We ran r2SCAN on an O atom (bonded to 1 In and 2 Ga; to 2 Ga and 1 Zn without the defect; 2.51 Å from the defect) at an O vacancy (charge 0; the missing O was bonded to 1 In, 1 Ga and 1 Zn; nearest metals Zn at 1.7 Å, Ga at 1.7 Å, In at 2.5 Å, Ga at 2.6 Å and In at 2.9 Å) in InGaZnO$_4$ (amorphous) (remark: such values missed their lab check; a learned potential made the glass; includes a lasting rearrangement of the glass) and found that its C_Q (e²qQ/h) of ¹⁷O is 4.79 MHz and its asymmetry η$_Q$ of the quadrupole coupling tensor is 0.45.